First-principles data

crystal, space group, functional, result, experimental value
BaY2ZnO5, Pnma, r²SCAN, density 6.14 g/cm³; energy above competing phases 1 meV/atom; cohesive energy 6.05 eV/atom, -
Pb5Te6, C2/m, r2SCAN+rVV10, density 7.88 g/cm³; energy above competing phases 114 meV/atom; cohesive energy 3.11 eV/atom; states at Fermi level 0.84 per eV per atom, -
MgGa2, Pbam, r²SCAN, density 4.91 g/cm³; energy above competing phases 7 meV/atom; cohesive energy 2.61 eV/atom; states at Fermi level 0.26 per eV per atom, -
Ba6Mg23, "Fm-3m, No. 225", r²SCAN, density 2.61 g/cm³; energy above competing phases -3 meV/atom; cohesive energy 1.86 eV/atom; states at Fermi level 0.63 per eV per atom, -
AgCuCdSiS4, "I-4, No. 82", r²SCAN, density 4.44 g/cm³; energy above competing phases 11 meV/atom; cohesive energy 3.64 eV/atom, -
Zr5BN4, "I4/m, No. 87", r²SCAN, density 6.92 g/cm³; energy above competing phases 19 meV/atom; cohesive energy 7.09 eV/atom; states at Fermi level 0.27 per eV per atom, -
CrFeAs2, "Pnnm, No. 58", r²SCAN, density 6.66 g/cm³; energy above competing phases 45 meV/atom; cohesive energy 3.68 eV/atom; states at Fermi level 0.49 per eV per atom, -
tetragonal spinel Cu2GeO4, -, r²SCAN, density 5.79 g/cm³; energy above competing phases 42 meV/atom; cohesive energy 4.47 eV/atom, -
MoBr3, "P6_3/mcm, No. 193", r2SCAN+U+rVV10, density 4.66 g/cm³; energy above competing phases 31 meV/atom, "density = 4.89 g/cm³ (hexagonal, 298 K)"
Sc4GeTe3, "C2/m, No. 12", r²SCAN, density 5.39 g/cm³; energy above competing phases 3 meV/atom; cohesive energy 4.63 eV/atom; states at Fermi level 0.53 per eV per atom, -
Sc4HfN4, "R-3m, No. 166", r²SCAN, density 5.92 g/cm³; energy above competing phases 42 meV/atom; cohesive energy 6.54 eV/atom; states at Fermi level 0.36 per eV per atom, -
V2AlC MAX phase, -, r²SCAN, density 4.95 g/cm³; energy above competing phases -43 meV/atom; cohesive energy 5.73 eV/atom; states at Fermi level 0.59 per eV per atom, density = 4.81 g/cm³ (polycrystal)
Pt5Ag7, Pm, r2SCAN+D4, density 14.90 g/cm³; energy above competing phases 34 meV/atom; states at Fermi level 0.40 per eV per atom, -
TiVO3, "R3c, No. 161", r2SCAN+U, density 4.69 g/cm³; energy above competing phases 16 meV/atom, -
Sc2MgO, "P6_3/mmc, No. 194", r²SCAN, density 3.11 g/cm³; energy above competing phases 72 meV/atom; cohesive energy 4.72 eV/atom; states at Fermi level 0.66 per eV per atom, -
Cu3BS4, "I-42m, No. 121", r2SCAN+rVV10, density 4.42 g/cm³; energy above competing phases -17 meV/atom; cohesive energy 4.27 eV/atom; states at Fermi level 0.58 per eV per atom, -
BaPbCl2F2, "P4/nmm, No. 129", r2SCAN+rVV10, density 5.85 g/cm³; energy above competing phases 13 meV/atom; cohesive energy 4.51 eV/atom, -
MnIr2, "I4/mmm, No. 139", r2SCAN+rVV10, density 17.79 g/cm³; energy above competing phases 49 meV/atom; cohesive energy 6.45 eV/atom; states at Fermi level 0.66 per eV per atom, -
Pd4Pt4Sn, "I4/mmm, No. 139", r2SCAN+rVV10, density 16.00 g/cm³; energy above competing phases -3 meV/atom; cohesive energy 5.34 eV/atom; states at Fermi level 1.00 per eV per atom, -
PtVO4, "I4_1md, No. 109", r2SCAN+U, density 8.29 g/cm³; energy above competing phases -4 meV/atom, -
Ca5Al2Sb6, "Pbam, No. 55", r2SCAN+rVV10, density 4.35 g/cm³; energy above competing phases -20 meV/atom; cohesive energy 3.66 eV/atom, "density = 4.26 g/cm³ (Ca5Ga2As6 type, single crystal, directly measured density, not X-ray)"
CeMn3Cr4O12, "Im-3, No. 204", r2SCAN+U, density 5.75 g/cm³; energy above competing phases 13 meV/atom, -
CaAu3Si, "P4/nmm, No. 129", r²SCAN, density 10.74 g/cm³; energy above competing phases 5 meV/atom; cohesive energy 3.96 eV/atom; states at Fermi level 0.41 per eV per atom, -
Ag2CdSiS4, "I-42m, No. 121", r²SCAN, density 4.51 g/cm³; energy above competing phases 14 meV/atom; cohesive energy 3.47 eV/atom, -